DFT results

crystal, space group, theory, crystallographic density Dx [g/cc], formation energy ΔEcp relative to the most competing phases [meV atom⁻¹], cohesive energy of the solid [eV per atom]
MgNi₃O₇, No. 173, r²SCAN, 4.73, 42, 4.49